DFT results

1. ScCo3Ge3 in Pnma: r2SCAN density 7.53 g/cm³, cohesive energy 4.57 eV/atom, states at Fermi level 0.428 per eV per atom
2. YPSe3 in P212121: r2SCAN+rVV10 density 4.81 g/cm³, energy above competing phases 55 meV/atom, cohesive energy 4.30 eV/atom
3. V(AsO$_{4}$)F in P2$_{1}$2$_{1}$2$_{1}$: r2SCAN+U+rVV10 density 3.71 g/cm³, energy above competing phases 14 meV/atom
4. CaAlGe3 in P4/nmm: r2SCAN density 4.43 g/cm³, energy above competing phases 274 meV/atom, cohesive energy 3.60 eV/atom, states at Fermi level 0.37 per eV per atom
5. V$_{2}$MoC$_{3}$ in P6$_{3}$/mmc: r2SCAN density 6.82 g/cm³, energy above competing phases 40 meV/atom, cohesive energy 6.72 eV/atom, states at Fermi level 0.27 per eV per atom
6. SiTe$_{3}$ in P2$_{1}$/c: r2SCAN+rVV10 density 4.98 g/cm³, energy above competing phases 41 meV/atom, cohesive energy 3.10 eV/atom
7. Ru$_{2}$SiO$_{7}$ in P2$_{1}$: r2SCAN+rVV10 density 4.75 g/cm³, energy above competing phases 69 meV/atom, cohesive energy 5.41 eV/atom
8. cubic Ti$_{2}$C: r2SCAN density 4.47 g/cm³, cohesive energy 6.41 eV/atom, states at Fermi level 0.376 per eV per atom
9. Ta$_{4}$V$_{13}$W$_{2}$CrB$_{16}$ in I4/m: r2SCAN density 8.87 g/cm³, energy above competing phases 93 meV/atom, cohesive energy 6.60 eV/atom, states at Fermi level 0.34 per eV per atom
10. LiSbF$_{6}$ in R$\bar{3}$: r2SCAN density 3.97 g/cm³, energy above competing phases -151 meV/atom, cohesive energy 3.92 eV/atom
11. TiNbVSn in P4/nmm: r2SCAN density 7.43 g/cm³, energy above competing phases 47 meV/atom, cohesive energy 5.02 eV/atom, states at Fermi level 0.06 per eV per atom
12. Bi$_{4}$Fe$_{2}$O$_{9}$ in R3: r2SCAN+rVV10 density 8.02 g/cm³, energy above competing phases 87 meV/atom, cohesive energy 4.43 eV/atom
13. Sc$_{4}$Ni$_{2}$In$_{3}$Si in P$\bar{6}$2m: r2SCAN density 5.87 g/cm³, energy above competing phases 121 meV/atom, cohesive energy 4.28 eV/atom, states at Fermi level 0.61 per eV per atom
14. Pa2ZnC2 in I4/mmm: r2SCAN density 11.29 g/cm³, energy above competing phases 76 meV/atom, cohesive energy 6.28 eV/atom, states at Fermi level 0.54 per eV per atom
15. Sr$_{2}$CrTiO$_{6}$ in Fm$\bar{3}$m: r2SCAN+U density 5.34 g/cm³, energy above competing phases 16 meV/atom
16. CuAg$_{2}$P in P$\bar{1}$: r2SCAN+rVV10 density 8.13 g/cm³, energy above competing phases 69 meV/atom, cohesive energy 3.51 eV/atom, states at Fermi level 0.26 per eV per atom
17. Sr$_{3}$Nb$_{2}$CS$_{4}$ in P2/m: r2SCAN density 4.29 g/cm³, energy above competing phases 72 meV/atom, cohesive energy 5.56 eV/atom, states at Fermi level 0.16 per eV per atom
18. TlSbO3 in P-31c: r2SCAN+rVV10 density 7.21 g/cm³, energy above competing phases -82 meV/atom, cohesive energy 4.17 eV/atom
19. YBeSiBO$_{6}$ in P$\bar{1}$: r2SCAN density 4.30 g/cm³, energy above competing phases 116 meV/atom, cohesive energy 6.66 eV/atom
20. CoRu$_{2}$S$_{6}$ in P6$_{3}$/mcm: r2SCAN+rVV10 density 5.07 g/cm³, energy above competing phases 311 meV/atom, cohesive energy 4.44 eV/atom, states at Fermi level 0.19 per eV per atom
21. BaMnSc$_{2}$S$_{5}$ in P2$_{1}$/m: r2SCAN density 3.51 g/cm³, energy above competing phases 39 meV/atom, cohesive energy 5.13 eV/atom
22. Ba$_{2}$WPN$_{5}$ in P$\bar{1}$: r2SCAN density 5.52 g/cm³, energy above competing phases -47 meV/atom, cohesive energy 5.43 eV/atom
23. NaMg4 in Pbcm: r2SCAN density 1.56 g/cm³, energy above competing phases 10 meV/atom, cohesive energy 1.57 eV/atom, states at Fermi level 0.38 per eV per atom
24. BaCr$_{5}$Fe$_{3}$ in P$\bar{3}$m1: r2SCAN density 5.95 g/cm³, energy above competing phases 96 meV/atom, cohesive energy 3.62 eV/atom, states at Fermi level 0.39 per eV per atom
25. SrCa3Cr4O8 in P4/mmm: r2SCAN+U density 4.52 g/cm³, energy above competing phases 84 meV/atom
26. GeRu$_{2}$O$_{7}$ in P$\bar{1}$: r2SCAN+rVV10 density 6.33 g/cm³, energy above competing phases 113 meV/atom, cohesive energy 4.95 eV/atom, states at Fermi level 0.31 per eV per atom
27. YCF$_{7}$ in P2$_{1}$: r2SCAN+rVV10 density 3.28 g/cm³, energy above competing phases 105 meV/atom, cohesive energy 5.07 eV/atom
28. Bi$_{3}$O$_{2}$SeSCl in I4mm: r2SCAN density 7.68 g/cm³, energy above competing phases 211 meV/atom, cohesive energy 3.20 eV/atom
29. Bi$_{3}$NiO$_{6}$ in P$\bar{1}$: r2SCAN+U+rVV10 density 8.80 g/cm³, energy above competing phases 43 meV/atom
30. Ni$_{2}$CuSi$_{2}$ in C2/m: r2SCAN density 6.68 g/cm³, energy above competing phases 18 meV/atom, cohesive energy 4.87 eV/atom, states at Fermi level 0.27 per eV per atom
31. SbTe$_{2}$ in P$\bar{3}$m1, non-spin-polarized: r2SCAN+rVV10 density 6.56 g/cm³, cohesive energy 2.64 eV/atom, states at Fermi level 0.678 per eV per atom
32. SrCu$_{3}$SbO$_{5}$ in C2/m: r2SCAN density 5.41 g/cm³, energy above competing phases 135 meV/atom, cohesive energy 4.40 eV/atom